First-principles data

1. BiPt₄La₂Sb₃ in P4̄m2, No. 115: r²SCAN n(La 5d) per atom summed over filled states 2.1, DOS-weighted average of E − E_F over occupied La 5d states -2.66 eV, n(La 4f) per atom summed over filled states 0.2, DOS-weighted average of E − E_F over occupied La 4f states -1.86 eV, n(Pt 5d) per atom summed over filled states 9.1, DOS-weighted average of E − E_F over occupied Pt 5d states -3.67 eV
2. Pt₅Ge in P1̄, No. 2: r²SCAN bare Drude plasma energy 5.16 eV, lowest of the three principal unscreened plasma energies 4.69 eV, localised surface plasmon Q factor (−ε_1/ε_2) for 633 nm light 0.41, solar-weighted absorptance of an optically thick sample 33 %, T_vis of a 10 nm film 21 %, spectral width of the hyperbolic regime 0.00 eV